First-principles data

| formula | symmetry | method | total magnetic moment per atom [μ_B/atom] |
|---|---|---|---|
| Mn₃Cr₃Sb₂O₁₆ | No. 8 | r²SCAN+U | 0.71 |
| Co₃PdAl₄ | No. 123 | r²SCAN | 0.00 |
| Ca₃PuO₆ | No. 148 | r²SCAN | 0.20 |
| Fr₃VBr₆ | No. 167 | r²SCAN+U+rVV10 | 0.20 |
| FePdGa₂ | No. 123 | r²SCAN | 0.00 |
| MnPt₂Sn₄ | No. 166 | r²SCAN | 0.00 |
| Ba₂CrWO₆ | No. 139 | r²SCAN+U | 0.00 |
| LiBaPuTe3 | Cmcm | r²SCAN+rVV10 | 0.00 |
| Sc₆TiRh₅ | No. 65 | r²SCAN | 0.00 |
| Ti2WFe | P4/mmm | r²SCAN | 0.00 |
| Ca₅GaGe₂ | No. 140 | r²SCAN | 0.00 |
| Li₁₂Mn₂O₉ | No. 1 | r²SCAN+U | 0.35 |
| Hf₅Co₄ | No. 12 | r²SCAN | 0.00 |
| Ba₃Fe₂RhO₉ | No. 186 | r²SCAN+U | 0.20 |
| K₃CeP₂S₈ | No. 14 | r²SCAN+rVV10 | 0.07 |
| Sc₆Fe₂Zn | No. 71 | r²SCAN | 0.21 |
| La₄AgIn | No. 123 | r²SCAN | 0.00 |
| Mg₁₄NbBi | No. 187 | r²SCAN | 0.00 |
| CuMnSe4 | P21/c | r²SCAN | 0.69 |
| Rb₂CoF₅ | No. 47 | r²SCAN+U | 0.00 |
| Ba3LaHf2O9 | P-3m1 | r²SCAN | 0.07 |
| Tl₂CdNpCl₈ | No. 10 | r²SCAN+rVV10 | 0.25 |
| Gd(NO₃)(OH)₂ | No. 4 | r²SCAN+rVV10 | 0.00 |
| NaTi3F10 | Fdd2 | r²SCAN+U | 0.21 |